Computed values

Calculations on hexagonal BeZn$_{2}$STe$_{2}$ (P6$_{3}$mc, No. 186) with PET-OMat-S+D3(BJ) (machine-learned potential) yield an energy of formation of -0.5 eV per atom.
With DFT-r2SCAN, we obtain for tetragonal KZnHgGaSe$_{4}$ (I$\bar{4}$, No. 82) an energy of formation of -0.7 eV per atom.
With DFT-r2SCAN, we obtain for hexagonal TaRuAl (P$\bar{6}$2m, No. 189) an energy of formation of -0.5 eV per atom.
With SevenNet-l3i5 (machine-learned potential), we obtain for rhombohedral K$_{3}$TeO$_{3}$F$_{3}$ (R3, No. 146) an energy of formation of -2.0 eV per atom.
Calculations on tetragonal MgCrO$_{4}$ (I4$_{1}$/amd, No. 141) with DFT (LDA) (remark: doubtful: it includes the strain energy of another functional's geometry) yield an energy of formation of -2.5 eV per atom. When MgCrO4 (phase not stated) is measured, the formation enthalpy is -1342.8 kJ/mol, or -2.3195 eV/atom (298 K).
Calculations on MgBi2Te4 (R-3m) with DFT (LDA) yield an energy of formation of -0.4 eV per atom.
With DFT-HSE06, we obtain for trigonal HfNb$_{2}$Si$_{2}$C$_{5}$ (P3m1, No. 156) an energy of formation of 0.0 eV per atom.
Calculations on WMoTiC3 (P-6) with PET-OMat-S (machine-learned potential) yield an energy of formation of -0.2 eV per atom.
Calculations on triclinic Mg$_{4}$Hg$_{2}$Te$_{5}$S (P1, No. 1) with DFT-r2SCAN yield an energy of formation of -0.8 eV per atom.
Calculations on hexagonal Zr$_{3}$IrCoNiAl$_{3}$ (P$\bar{6}$, No. 174) with DFT-r2SCAN yield an energy of formation of -0.7 eV per atom.
With r2SCAN+SOC, we obtain for rhombohedral Y$_{3}$Ag$_{3}$ZrTe$_{8}$ (R$\bar{3}$m, No. 166) (remark: doubtful: it includes the strain energy of another functional's geometry) an energy of formation of -1.0 eV per atom.
With optPBE-vdW, we obtain for Zr3SSe5 (P3m1) an energy of formation of -1.4 eV per atom.
With DFT-HSE06, we obtain for tetragonal MgHfPt$_{4}$Zn$_{2}$ (P4/mmm, No. 123) (remark: doubtful: it includes the strain energy of another functional's geometry) an energy of formation of -0.9 eV per atom.
With vdW-DF3-opt2, we obtain for trigonal Sr$_{3}$SSe$_{2}$ (P$\bar{3}$m1, No. 164) an energy of formation of -2.2 eV per atom.
With DFT (LDA), we obtain for Ca4Pd4ZnAg (C2/m) (remark: doubtful: it includes the strain energy of another functional's geometry) an energy of formation of -0.6 eV per atom.
Calculations on tetragonal HfTi$_{2}$InC (P4/mmm, No. 123) with RPA@r2SCAN yield an energy of formation of -0.6 eV per atom.
With DFT-HSE06, we obtain for orthorhombic Pb$_{5}$Si$_{3}$ (Amm2, No. 38) an energy of formation of 0.4 eV per atom.
With DFT-PBEsol, we obtain for tetragonal Ba$_{4}$MgZn$_{3}$Ge$_{4}$ (I$\bar{4}$2m, No. 121) an energy of formation of -0.5 eV per atom.
With DFT (LDA), we obtain for tetragonal MgY$_{2}$SnN$_{4}$ (I$\bar{4}$2m, No. 121) an energy of formation of -1.3 eV per atom.
Calculations on AlB2-type TaB2 (P6/mmm) with RPA@r2SCAN yield an energy of formation of -0.7 eV per atom. In experiments on it, the formation enthalpy is -209.3 kJ/mol, or -0.7231 eV/atom (hexagonal).
Calculations on tetragonal MgZrCu (P4/nmm, No. 129) with r2SCAN+SOC yield an energy of formation of -0.1 eV per atom.
Calculations on rhombohedral Th$_{3}$As$_{4}$ (R$\bar{3}$m, No. 166) with DFT-PBEsol yield an energy of formation of -1.0 eV per atom.
Calculations on beta-Ga2Se3 (Cc) with DFT (LDA) yield an energy of formation of -0.5 eV per atom. Experiment gives Ga2Se3 (phase not stated) a formation enthalpy of -406 kJ/mol (298 K, emf cell).
With DFT-PBEsol, we obtain for Al5AsSb4 (R3m) an energy of formation of -0.2 eV per atom.